{"compound": "wurtzite Ga0.75Sc0.25N with La on 16.7% of the cation sites", "system": "stress-free, one quasi-random Ga28Sc12La8N48 cell", "method": "DFT (r2SCAN)", "remark": "the same calculation in r2SCAN+rVV10 missed its lab check", "optical permittivity perpendicular to c": 6.35, "optical permittivity along c": 6.43}
{"compound": "wurtzite-type Al₀.₆₇Sc₀.₃₃N with magnesium substituted on 2.08% and hafnium on 2.08% of the cation sites", "system": "stress-free, one quasi-random Al30Sc16HfMgN48 cell", "method": "r²SCAN+rVV10", "remark": "this method missed its lab check", "optical permittivity perpendicular to c": 5.02, "optical permittivity along c": 5.28}
{"compound": "wurtzite GaN with Ca on 8.33% of the cation sites and Ge on 8.33% of the cation sites", "system": "stress-free, one quasi-random Ga40Ca4Ge4N48 cell", "method": "r²SCAN+rVV10", "remark": "this method missed its lab check", "optical permittivity perpendicular to c": 5.53, "optical permittivity along c": 5.67}
{"compound": "wurtzite Zn₀.₆₇Mg₀.₃₃O with zirconium substituted on 4.17% of cation sites and a compensating cation-vacancy concentration of 4.17% of cation sites", "system": "stress-free, one quasi-random Zn28Mg16Zr2O48 cell", "method": "r²SCAN+rVV10", "remark": "this method missed its lab check", "optical permittivity perpendicular to c": 3.60, "optical permittivity along c": 3.69}
{"compound": "wurtzite-type AlN with zinc substituted on 8.33% and titanium on 8.33% of the cation sites", "system": "stress-free, one quasi-random Al40Zn4Ti4N48 cell", "method": "DFT (LDA)", "remark": "the same calculation in r2SCAN+rVV10 missed its lab check", "optical permittivity perpendicular to c": 5.04, "optical permittivity along c": 5.51}
{"compound": "wurtzite AlN with Mg on 33.3% of the cation sites and V on 16.7% of the cation sites", "system": "stress-free, one quasi-random Al24Mg16V8N48 cell", "method": "r²SCAN+rVV10", "remark": "this method missed its lab check", "optical permittivity perpendicular to c": 5.84, "optical permittivity along c": 6.34}
{"compound": "wurtzite AlN with Zn on 16.7% of the cation sites and Zr on 16.7% of the cation sites", "system": "(0001) film at +1% biaxial strain, one quasi-random Al32Zn8Zr8N48 cell", "method": "r²SCAN+rVV10", "remark": "this method missed its lab check", "optical permittivity perpendicular to c": 5.25, "optical permittivity along c": 5.44}
{"compound": "wurtzite Al0.83Sc0.17N with Gd on 16.7% of the cation sites", "system": "stress-free, one quasi-random Al32Sc8Gd8N48 cell", "method": "hybrid DFT (HSE06)", "remark": "the same calculation in r2SCAN+rVV10 missed its lab check", "optical permittivity perpendicular to c": 4.95, "optical permittivity along c": 5.08}
{"compound": "wurtzite Al0.75Sc0.25N with Si on 6.25% of the cation sites and compensating vacancies on 2.08% of the cation sites", "system": "stress-free, one quasi-random Al32Sc12Si3N48 cell", "method": "hybrid DFT (HSE06)", "remark": "the same calculation in r2SCAN+rVV10 missed its lab check", "optical permittivity perpendicular to c": 4.60, "optical permittivity along c": 4.80}
{"compound": "wurtzite AlN with Mg on 4.17% of the cation sites and Si on 4.17% of the cation sites", "system": "stress-free, one quasi-random Al44Mg2Si2N48 cell", "method": "DFT (r2SCAN)", "remark": "the same calculation in r2SCAN+rVV10 missed its lab check", "optical permittivity perpendicular to c": 4.18, "optical permittivity along c": 4.37}
{"compound": "wurtzite GaN with Zn on 16.7% of the cation sites and Hf on 16.7% of the cation sites", "system": "stress-free, one quasi-random Ga32Zn8Hf8N48 cell", "method": "hybrid DFT (HSE06)", "remark": "the same calculation in r2SCAN+rVV10 missed its lab check", "optical permittivity perpendicular to c": 5.48, "optical permittivity along c": 5.65}
{"compound": "GaN (wurtzite)", "system": "(0001) film at +2% biaxial strain", "method": "DFT (LDA)", "remark": "the same calculation in r2SCAN+rVV10 missed its lab check", "optical permittivity perpendicular to c": 5.85, "optical permittivity along c": 5.86}
{"compound": "wurtzite AlN doped with 33.3% Lu on the cation sites", "system": "(0001) film at -2% biaxial strain, one quasi-random Al32Lu16N48 cell", "method": "DFT (LDA)", "remark": "the same calculation in r2SCAN+rVV10 missed its lab check", "optical permittivity perpendicular to c": 5.46, "optical permittivity along c": 5.61}
{"compound": "wurtzite AlN co-doped with Zn on 4.17% of cation sites and O on 4.17% of anion sites", "system": "stress-free, one quasi-random Al46Zn2N46O2 cell", "method": "DFT (LDA)", "remark": "the same calculation in r2SCAN+rVV10 missed its lab check", "optical permittivity perpendicular to c": 4.45, "optical permittivity along c": 4.67}
{"compound": "AlN (wurtzite)", "system": "(0001) film at +3% biaxial strain", "method": "DFT (LDA)", "remark": "the same calculation in r2SCAN+rVV10 missed its lab check", "optical permittivity perpendicular to c": 4.54, "optical permittivity along c": 4.72}
{"compound": "wurtzite ZnO doped with 25% Be on the cation sites", "system": "(0001) film at +1% biaxial strain, one quasi-random Zn36Be12O48 cell", "method": "DFT (PBEsol)", "remark": "the same calculation in r2SCAN+rVV10 missed its lab check", "optical permittivity perpendicular to c": 4.33, "optical permittivity along c": 4.41}